Crystal  Symmetry  Functional  Energy of formation [eV per atom]
In24VSi11S36  P1  r²SCAN  -0.58